Simulation summary

crystal & case & theory & remark & E_seg,min (bulk interstitial reference in NiAl, negative = bound) [eV] \\
\hline
interstitial O at the Σ5 (210)[001] symmetric tilt grain boundary in CsCl-type NiAl & one solute atom per 0.73 nm² & DFT (PBEsol) & not checked against measurements & -2.08 \\